First-principles data

At the rev-vdW-DF2 level, O absorbed interstitially just beneath the NiSi(010) surface with Ni/Si termination (axes b < a < c, weakest-bound O of an adlayer of 5.2 atoms/nm² (3 per cell) moved into its most stable site no more than 2.15 Å below the surface, other O atoms left on the surface) (remark: a whole plane shifted sideways, so it may depend on the slab's size; metastable, as a structure with a displaced host atom lies lower) shows a vibrational wavenumber of O in the frozen host (lowest of its three modes) of 358 cm⁻¹, a second lowest of the three O normal-mode frequencies in a rigid host of 399 cm⁻¹ and an O local vibrational mode (LVM) frequency, highest of three, host frozen of 630 cm⁻¹.
According to rev-vdW-DF2, Mo(CH3C(CH2)(CH3)N)((CH3)3CN) adsorbed on Mo/Si-terminated tetragonal MoSi2(110) has a longest intra-adsorbate C-N bond length of 1.48 Å.
At the ωB97M-V//ωB97X-D3(BJ) level, the gas-phase dissociation As(NEt2)2(OH) → As(NEt2)(OH) + NEt2 (remark: not checked against measurements) shows a bond dissociation energy at 0 K of 2.52 eV.
At the HSE06 on r²SCAN geometries level, an O atom (bonded to 4 In; 3.56 Å from the defect) at an O vacancy (charge +2; the missing O was bonded to 2 In and 1 Ga; nearest metals Ga at 2.0 Å, In at 2.0 Å, In at 2.5 Å, In at 3.4 Å and In at 3.4 Å) in a-InGaO (In:Ga = 2:1) (remark: such values missed their lab check; a learned potential made the glass) shows a C_Q (e²qQ/h) of ¹⁷O of -2.92 MHz.
According to RPBE//rev-vdW-DF2, H loss from adsorbed CH2CHCH2 to give CH2CHCH* and H* on the Al/Rh termination of RhAl(110) after preadsorption of 5.9 AlCl/nm² (A = 1.01 nm²) (remark: an adsorbed state may be short-lived; a lower path, on which other bonds change too, may exist; only an estimate, as no saddle converged) has an activation energy from the adsorbed reactant of 1.46 eV and a reverse activation barrier from the separately adsorbed products of 0.17 eV.
At the PBEsol level, ZrO2 in the tetragonal P42/nmc structure with K replacing 6.25% of the cations, charge-balanced by vacancies on 4.69% of the O sites (fully relaxed, single Zr30K2O61 SQS) (remark: not checked against measurements; the tetragonal cell is distorted, and is tetragonal only on average; nearer to cubic than to tetragonal) shows a minimum pseudocubic lattice parameter of 5.119 Å, an intermediate pseudo-cubic cell parameter of 5.119 Å and a length of the longest pseudocubic cell edge of 5.148 Å.
At the ωB97X-D3(BJ) level, the transition state of the gas-phase protolysis Rh(Me-amd)(CO)2 + CH3SH → Rh(CH3S)(CO)2 + HMe-amd (singlet path; HMe-amd: N,N'-dimethylacetamidine, Me-amd: N,N'-dimethylacetamidinate) shows an interatomic distance R(Rh-N) of the cleaving bond of 2.06 Å, a Mayer bond index of the breaking Rh···N bond of 0.65, an interatomic distance R(H-S) of the cleaving bond of 1.34 Å, a Mayer bond index of the breaking H···S bond of 0.94, a r_Rh–S (forming bond) of 2.51 Å and a forming-bond Rh-S Mayer BO of 0.44.
At the finite-field PBEsol level, those unreacted Si-H bonds that were held in place (5 per cell) around the step Si-H* + Si(nPr)Cl3 → Si-Si(nPr)Cl2* + HCl on hydrogen-terminated silicon (100)-(2×1) with one hydrogen atom at each end of every dimer (simulation cell of 1.2 nm²) (remark: not checked against measurements; each bond is taken as a local mode) shows a sum of the infrared intensities of their stretching vibrations before the step, for light polarized along the surface normal of 68 km/mol.
At the r²SCAN+rVV10//rev-vdW-DF2 level, H transfer from CH3CH2OH* to dmap*, giving Hdmap* and CH3CH2O*, on Ni(111) (Hdmap: 1-dimethylamino-2-propanol, dmap: 1-dimethylamino-2-propoxide) (remark: not checked against measurements) shows a surface reaction energy ΔE, each adsorbate in its own cell of 0.37 eV.
At the r²SCAN+rVV10//rev-vdW-DF2 level, the formation of SiBr2* and Br* from adsorbed SiBr3 on (010)-oriented ScSi with Sc/Si surface termination (Miller indices for c < a < b) (remark: the same calculation in rev-vdW-DF2 missed its lab check; further bonds break past the saddle) shows an activation energy from the adsorbed reactant of 0.04 eV.
According to r²SCAN+rVV10, CF2/H:4H-SiC(000-1), with each top-layer C bonded to a single H (molecular adsorption, coverage 1.02 nm⁻²) (remark: at best metastable, as a reacted form is lower in r2SCAN+rVV10) has a surface deformation energy of 0.00 eV, an E(adsorbate in adsorbed geometry) − E(relaxed free adsorbate) of 0.00 eV, an interaction energy of adsorbate and substrate frozen in their adsorbed geometries of -0.16 eV, a nonlocal correlation contribution to the adsorption energy (dispersion) of -0.12 eV, a ΔZPE_ads of 0.02 eV and a top harmonic vibrational wavenumber of the adsorbate of 1194 cm⁻¹.
According to r²SCAN+rVV10, the removal of one surface atom as Co(g) on clean Co(0001) surface after uptake of 14.3 H atoms/nm² (cell area 0.63 nm²) (remark: not checked against measurements; an upper bound) has an energy required for removal at the least strongly held site found, any ligands being taken from the surface of 6.23 eV.
At the DD-RSH-CAM level, manganese replacing zirconium (Mn_Zr) in HZO (HfZrO4) [Cmmm] (remark: this method missed its lab check on levels) shows a 300 K emission peak width (FWHM) for capture of a CBM electron by the -1 charge state of 0.89 eV.
According to transition-state theory on HSE06-D3(BJ)//r²SCAN+rVV10 with a CCSD(T) cluster correction, the reaction O-SiF3* + H2O → O-SiF2(OH)* + HF (co-reactant's ligand exchange; following O-H* + SiF4 → O-SiF3* + HF; the grafted Si is bonded to one O of the surface) on α-cristobalite SiO2(101) with a single-silanol surface concentration of 4.9 × 10¹⁴ cm⁻² (simulation cell of area 1.63 nm²) (remark: r2SCAN+rVV10 missed its lab check on barriers; a higher saddle may lie on the way) has a log10 of the reaction rate per free site (s⁻¹) from the gas phase at 1 Torr and 100 °C of -3.9, a log10 of the reaction rate per free site (s⁻¹) from the gas phase at 1 Torr and 200 °C of -3.0, a log10 of the reaction rate per free site (s⁻¹) from the gas phase at 1 Torr and 300 °C of -2.4, a log10 of the reaction rate per free site (s⁻¹) from the gas phase at 1 Torr and 400 °C of -2.0, a log_10 k(100 °C) for barrier crossing by the adsorbed reactant (k in s⁻¹) of -1.9 and a log_10 k(200 °C) for barrier crossing by the adsorbed reactant (k in s⁻¹) of 0.8.
At the harmonic transition-state theory on optB88-vdW//rev-vdW-DF2 level, bond scission in Al(CH3)3* to give Al(CH3)2* and CH3* on Mo(321) with a pre-existing (CH3)3CN adlayer of density 3.0 nm⁻² (A = 1.67 nm²) (remark: the same calculation in rev-vdW-DF2 missed its lab check on clean surfaces' barriers; the layer has a lower arrangement that the search missed; the layer rearranges into a higher form than its reference, and a lower one may exist; the search may have missed a lower arrangement of the layer; may be too fast, as any rise to the separated fragments isn't counted) shows a log10 γ (reaction probability per gas-phase collision with the surface, no blocking by the layer, 300 °C) of -0.1.
According to HSE06, potassium replacing aluminum (K_Al) in Al4Sb3As [P-43m] (chemically ordered alloy) (remark: spin-orbit coupling matters here, and is left out) has a (2-/-) charge transition level above the VBM of 0.80 eV and a (2-/-) charge transition level below the CBM of 0.62 eV.
According to PBEsol on rescaled r²SCAN geometries, an isolated [100] nanowire with a diameter of 0.45 nm, made of titanium disilicide (TiSi2) [Cmcm] (longitudinal transport at 300 K, one 4-atom TiSi3 unit per period) (remark: not checked against measurements; partly reconstructed from the ideal cut) has a ballistic conductance of 1.73 G₀, a ballistic Landauer conductance per cross-sectional area G/A of 0.842 ×10¹⁵ S/m², a Sharvin conductance per unit area relative to the bulk value of 2.22, a relative conductivity σ/σ_bulk (constant-τ approximation, same τ for both) of 1.64 and a majority-spin fraction of the ballistic conductance of 46 %.
According to LDA on rescaled PBEsol geometries, the W solute atom at the (111) surface of metallic rhodium (Rh) [Fm-3m] (W dopant occupying a surface Rh lattice site at the step foot, one dopant per 8.0 Å step length, non-reconstructed (332) vicinal slab, 12.3 Å terraces, close-packed B-step with a triangular microfacet) has an atomic magnetic moment of tungsten of 0.0 μ_B.
At the r²SCAN+rVV10 on rescaled r²SCAN geometries level, an interstitial carbon atom (C_i) in titanium diboride (TiB2) [P6/mmm] (minimum-energy position, for CH4 decomposing to dissolved C and free H2) (remark: not checked against measurements) shows a heat of solution without zero-point correction of 7.49 eV and a dissolution energy with r2SCAN zero-point correction of 6.98 eV.
According to HSE06 + one-dimensional multiphonon theory, selenium replacing oxygen (Se_O) in monoclinic zirconium oxide (at the O site with 4 Zr neighbors (average distance 2.21 Å), spin moment 0 μB in the +4 charge state and 1 μB in the +3 charge state, with the +3 charge state in a metastable structure) (remark: it has rearranged away from the named sites; one charge is never the lowest (negative U); the carrier changes its orbital on the way; the host also self-traps holes; the repulsion is overstated; depends on where the coupling is taken; such values missed their lab check badly, and real capture can be far faster) has a hole capture cross section by direct multiphonon emission at 300 K for the defect in charge state +3 of 8.1e-24 cm², a hole capture cross section by direct multiphonon emission at 450 K for the defect in charge state +3 of 1.2e-22 cm², a direct multiphonon hole capture coefficient at 300 K for the defect in charge state +3 of 5.2e-17 cm³/s and an apparent activation energy E_σ for hole capture at charge +3, from the cross-section near 300 K of 0.18 eV.
According to PBEsol at r²SCAN's lattice, a vacancy of Ga next to interstitial H in zinc-blende GaAs [F-43m] (charge -2, C3v symmetry) has a bond length r(H–As) at the defect centre (64-site cell, one-point Brillouin-zone sampling) of 1.541 Å.
At the r²SCAN level, a Ga atom (bonded to 4 O; to 5 O without the defect; 2.86 Å from the defect) at an O vacancy holding two H (charge +2; as one H on metal and a hydroxyl; the missing O was bonded to 3 Ga; nearest metals Ga at 1.9 Å, Ga at 2.0 Å, Ga at 2.4 Å, In at 3.3 Å and Ga at 3.3 Å) in a-InGaO (In:Ga = 1:1) (remark: not checked against measurements; a learned potential made the glass; without the cell's charged background, about 0.2 eV higher per unit of positive charge; with the core hole its sign may differ) shows an initial-state Ga 1s core-level shift (CLS) from the mean Ga binding energy in the defect-free film of 0.13 eV and a Ga 1s BE shift (initial state only, same atom, defective minus pristine) of 0.15 eV.
According to harmonic transition-state theory on r²SCAN+rVV10//rev-vdW-DF2, the reaction AlCl3* → AlCl2* + Cl* on Al/Sc-terminated Al3Sc(111) precovered with 5.2 I per nm² (1.16 nm² cell) (remark: the same calculation in rev-vdW-DF2 missed its lab check on clean surfaces' barriers; the saddle has no imaginary mode on a rigid slab; the layer rearranges into a higher form than its reference, and a lower one may exist; may be too fast, as any rise to the separated fragments isn't counted) has a log10 k_f(200 °C) in s⁻¹ of 8.2, a log10 k_f(300 °C) in s⁻¹ of 9.0 and a log10 k_f(400 °C) in s⁻¹ of 9.5.
According to r²SCAN, an interstitial bromine atom (Br_i) in ruthenium aluminide (RuAl) [Pm-3m] (at 1 bar Br2, assuming no compound formation) (remark: not checked against measurements; the small cell strains the interstitial, raising its energy) has a base-10 logarithm of the solid solubility of bromine at 100 °C in atoms per matrix atom of -99.2, a base-10 logarithm of the solid solubility of bromine at 400 °C in atoms per matrix atom of -57.3 and a base-10 logarithm of the solid solubility of bromine at 800 °C in atoms per matrix atom of -37.8.